Computed values

GeSb (Fm-3m, No. 225), +1% biaxial strain parallel to (001) by PET-OMAD-S (machine-learned potential) => volume 23.9 Å³/atom
Pd2PtTiSi4 (Pm, No. 6), under uniaxial strain of -2% in the [010] direction by PBEsol => volume 14.8 Å³/atom